{"compound": "GaN with Si3N4 films on its polar faces", "system": "Ga atom (bonded to 3 N at 1.87 to 1.89 Å; 2.7 Å from the defect's centre; 1.1 Å into the GaN from the interface at the Ga face (0001) of GaN) at an N vacancy (charge +1; 1.5 Å into the amorphous Si3N4 from the interface at the Ga face (0001) of GaN) in a stack", "method": "HSE06 ΔSCF", "remark": "atoms' shifts narrowly missed their lab check; one small model of the interface; a bond of the stack has broken", "EB(Ga 2p) − ⟨EB⟩(Ga 2p inside defect-free GaN) [eV]": 1.30}
{"compound": "a-InGaO (In:Ga = 1:5)", "system": "Ga atom (bonded to 4 O; 3.45 Å from the defect) at interstitial H (charge -1; as a hydroxyl; nearest metals Ga at 2.5 Å, In at 2.5 Å, Ga at 2.5 Å, Ga at 2.8 Å and In at 2.9 Å)", "method": "DFT-r2SCAN", "remark": "such values missed their lab check; a learned potential made the glass; metals trap two of the electrons, and in HSE06 such forms are almost never as stable as charge +1", "⁷¹Ga C_Q [MHz]": 15.3, "ηQ": 0.70}
{"compound": "O on As's site in free-standing monolayer arsenene (buckled honeycomb)", "method": "r2SCAN+rVV10", "remark": "depends on the cell's size; not checked against measurements", "uncharged-defect formation energy (μ from O2 gas and solid As) [eV]": -0.34, "formation energy when neutral (with As from the monolayer itself and the rest from the elements) [eV]": -0.25}
{"compound": "α-quartz SiO2", "system": "C–Al defect pair (C(Si)–Al(Si)), defect charge 0, C1 point symmetry", "method": "RPBE at r2SCAN's lattice", "length of the shortest C–O bond at the defect center [Å]": 1.252}
{"compound": "reaction Mo(PhEt)2* + O* → Mo(cyclo[C(CHCH3)CHCHCHCHCH])(PhEt)* + OH* on Mo(110)", "system": "PhEt: ethylbenzene", "method": "optB88-vdW//rev-vdW-DF2", "remark": "the same calculation in rev-vdW-DF2 missed its lab check", "activation energy relative to the separately adsorbed reactants [eV]": 1.42}
{"compound": "H interstitial in low-density amorphous InGaZnO4 (4.75 g/cm³)", "system": "168-atom model no. 2, EF = E_CBM, chemical potential from ½H2", "method": "DD-PBE0", "remark": "a learned potential made the glass; the activation energy is too high, to judge by measurements", "formation energy of the most stable site plus percolation barrier for migration, charge +1 [eV]": 1.40}
{"compound": "layered hexagonal Al0.75Sc0.25N with Zr donors on 18.8% of the cation sublattice and compensating metal-site vacancies on 6.25% of it, flat layers imposed", "system": "fully relaxed, single Al24Sc12Zr9N48 SQS", "method": "r2SCAN+rVV10", "effective coordination number (ECN) of N": 4.0, "average first-shell bond length of N [Å]": 2.023}
{"compound": "wz-ZnO with La and compensating vacancies on 4.17% and 2.08% of the cation lattice sites, respectively", "system": "fully relaxed, single Zn45La2O48 SQS", "method": "r2SCAN+rVV10", "remark": "not checked against measurements", "static dielectric constant perpendicular to c at fixed strain": 10.94, "static dielectric constant along c at fixed strain": 10.90}
{"compound": "SiCl4 adsorbed on Cu(111)", "method": "rev-vdW-DF2", "remark": "this method missed its lab check on binding energies", "free energy of adsorption with harmonic vibrational contributions at 200 °C and 10 Pa [eV]": 0.79, "free energy of adsorption with harmonic vibrational contributions at 300 °C and 10 Pa [eV]": 1.02, "free energy of adsorption with harmonic vibrational contributions at 400 °C and 10 Pa [eV]": 1.24}
{"compound": "self-standing CeO2(110) film of 8 cationic layers derived from the bulk Fm-3m fluorite structure", "system": "with 6 adsorbed H2O per face in a 42 Å² surface unit cell", "method": "one-shot HSE06 on r2SCAN+rVV10 orbitals and geometries", "remark": "the same calculation in r2SCAN+rVV10 missed its lab check", "γ_surf (mean of both faces, relative to the crystal and free H2O at 0 K) [J/m2]": -0.53, "mean H2O uptake energy per molecule, relative to the adsorbate-free film (negative if downhill) [eV]": -0.735}
{"compound": "an isolated pair of neutral Co and Bi atoms", "system": "lowest electronic state found, positive if the Bi end is positive", "method": "scalar-relativistic r2SCAN", "electric dipole moment μ(r = 0.35 Å) [D]": -2.55, "electric dipole moment μ(r = 0.4 Å) [D]": -1.61, "electric dipole moment μ(r = 0.45 Å) [D]": -2.24, "electric dipole moment μ(r = 0.5 Å) [D]": -2.57, "electric dipole moment μ(r = 0.6 Å) [D]": -1.06, "electric dipole moment μ(r = 0.7 Å) [D]": 0.42}
{"compound": "an O vacancy near the interface of amorphous Al2O3 on β-Ga2O3(-201)", "system": "0.7 Å into the amorphous Al2O3 from interface 2, at a site bonded to 2 Al + 2 Ga", "method": "DFT-HSE06", "remark": "one site in one model; a metastable level; this method missed its lab check", "vertical level above valence band of β-Ga2O3 (charge +1 to 0) [eV]": 4.75, "E_relax after vertical transition (+1 → 0) [eV]": 1.06, "vertical level above valence band of β-Ga2O3 (charge 0 to +1) [eV]": 2.28, "E_relax after vertical transition (0 → +1) [eV]": 1.41, "configuration coordinate displacement ΔQ for the +1/0 transition [amu^½ Å]": 3.0}
{"compound": "CF2 adsorbed on hydroxylated wurtzite ZnO(0001), with 5.6 bridging OH per nm²", "system": "coverage 0.92 per nm², intact", "method": "r2SCAN+rVV10", "remark": "the slab has an unscreened polarization field; at best metastable, as a reacted form is lower in r2SCAN+rVV10; a bond of the surface opens", "adsorbate net charge from Bader analysis [e]": -0.07, "E_vac(after adsorption) − E_vac(before adsorption) [eV]": 0.65}
{"compound": "TiOsP", "space_group": "P-62m", "system": "r2SCAN structure", "method": "r2SCAN with spin–orbit coupling + Boltzmann transport with a constant mean free path", "remark": "not checked against measurements", "transverse orbital magnetoresistance Δρ/ρ at Bλ = 100 T nm (averaged over three axes) [%]": 2.0, "transverse orbital magnetoresistance Δρ/ρ at Bλ = 1000 T nm (averaged over three axes) [%]": 49, "orbital LMR at B × MFP = 100 T nm (mean of three axes) [%]": 0.96, "orbital LMR at B × MFP = 1000 T nm (mean of three axes) [%]": 21}
{"compound": "clean α-Al2O3(0001)", "system": "surface Al atom (bonded to 3 O, and to Cl of the adsorbate; 0.5 Å above the adsorbate-free surface's top heavy atom) beside the adsorbed product of the step HfCl4 → HfCl3* + Cl*, surface coverage 0.73 nm⁻²", "method": "PBEsol ΔSCF on r2SCAN+rVV10 geometries", "remark": "its lab check passed, but had no case like this; the product may have lower forms", "Al 2p3/2 chemical shift referenced to the substrate's own Al 2p3/2 line [eV]": -0.77}
{"compound": "a-InZnO (In:Zn = 5:1)", "system": "O atom (bonded to 3 In and 1 Zn; 3.80 Å from the defect) at interstitial H (charge +1; as a hydroxyl; nearest metals In at 2.6 Å, In at 2.7 Å, In at 2.9 Å, In at 3.0 Å and In at 3.2 Å)", "method": "DFT-r2SCAN", "remark": "such values missed their lab check; a learned potential made the glass", "¹⁷O NMR quadrupolar coupling parameter C_Q [MHz]": -2.07, "ηQ": 0.37}
{"compound": "In-Ga-Zn oxide (amorphous, 2:2:1 metal atomic ratio)", "system": "O atom (bonded to 1 In and 2 Ga; 3.66 Å from the defect) at interstitial H (charge -1; as a hydroxyl; nearest metals Ga at 2.4 Å, Zn at 2.6 Å, Zn at 2.6 Å, In at 2.8 Å and Ga at 2.9 Å)", "method": "DFT-r2SCAN", "remark": "such values missed their lab check; a learned potential made the glass; it may ionize in a larger cell; metals trap two of the electrons, and in HSE06 such forms are almost never as stable as charge +1", "¹⁷O NMR quadrupolar coupling parameter C_Q [MHz]": 3.69, "ηQ": 0.82}
{"compound": "In-substituted wurtzite AlN (16.7% of all cation sites) with substitution limited to every second c-plane cation layer", "system": "stress-free Al40In8N48 supercell, coherent polarization reversal via the layered hexagonal structure", "method": "DFT-r2SCAN", "remark": "not checked against measurements", "ferroelectric switching energy barrier [meV per formula unit]": 343.5, "relative energy of the reversed state (initial state = 0, dopants not redistributed) [meV per formula unit]": 0.1, "spontaneous polarization Ps (half the switched charge along c) [μC/cm²]": 131.2}
{"compound": "ZnO (wurtzite), Li content 16.7% and Y content 16.7% of cation sites", "system": "0 GPa, Zn32Li8Y8O48 quasirandom supercell, single configuration, one polar domain", "method": "r2SCAN+rVV10", "frozen-ion piezoelectric constant e33 [C m⁻²]": -0.45, "ionic contribution to the piezoelectric coefficient e33 [C m⁻²]": 2.13, "elastic stiffness coefficient C33, clamped-ion contribution [GPa]": 270}
{"compound": "Cu substituting for Al at the coincidence interface of RuAl(110) with Ti-terminated TiN(111)", "system": "1.64 nm² of interface per solute atom, surface cell ratio 13:21, relative rotation 11.3°, residual TiN strain 1.7% / -1.2%", "method": "DFT-PBEsol", "remark": "not checked against measurements; an idealized interface, with no sites tried inside the TiN", "solute segregation energy to the energetically preferred site from a substitutional site in bulk RuAl (negative if bound) [eV]": -0.42}
{"compound": "reaction AlH(hfac)* → AlH* + hfac* on Al-terminated θ-CuAl2(001)", "system": "hfac: hexafluoroacetylacetonate", "method": "harmonic transition-state theory on RPBE//rev-vdW-DF2", "remark": "the surface itself rearranges; the barrier may be too low, as DFT didn't follow the whole path; DFT didn't follow the whole path", "log10 of the reverse rate constant in s⁻¹ at 300 °C, per site at unit coverages": 4.6}
{"compound": "Mg2Rh", "space_group": "No. 139", "method": "DFT-PBEsol", "remark": "not checked against measurements", "a-axis ρ₀λ figure of merit in the constant-mean-free-path approximation [×10⁻¹⁶ Ω m²]": 14.5, "product of bulk resistivity and electron mean free path for current along c, with constant mean free path [×10⁻¹⁶ Ω m²]": 10.8, "directionally averaged resistivity–mean free path product, constant-λ approximation [×10⁻¹⁶ Ω m²]": 13.0}
{"compound": "W(110) (bare) against a-Si3N4 terminated by NH2 at 4.3 per nm² and NH at 4.3 per nm²", "system": "initial uptake of Mo(CO)6 after the inhibitor 3-hexyne (100 Pa; a layer with a one-molecule gap in each cell wherever it stays), partial pressure of the precursor: 10 Pa", "method": "transition-state theory on r2SCAN+rVV10 (no better than guessing on published processes)", "remark": "this method missed its lab check on sticking probabilities; first steps on ideal surfaces, not a film's selectivity; one patch of a glass that a learned potential made; the slab has a lower form; this approach missed its lab check on selectivity; uptake on W(110) may be too high", "log10(R_W(110)/R_Si3N4) for uptake at 150 °C": 11.8, "log10(R_W(110)/R_Si3N4) for uptake at 250 °C": 10.3, "log10(R_W(110)/R_Si3N4) for uptake at 350 °C": 9.3}
{"compound": "aqueous cleavage of the Si-Sb bond of SiH2(OH)-SbH2 (a cluster model of antimony-doped silicon) by HF", "system": "microsolvated by 3 extra waters, 1 mol/L etchant, associative route", "method": "ωB97M-V/C-PCM//B3LYP-D4", "remark": "this method missed its lab check; the change with temperature is unreliable", "base-10 logarithm of the per-bond Eyring rate in s⁻¹ at 80 °C and an etchant concentration of 1 mol L⁻¹": 2.3}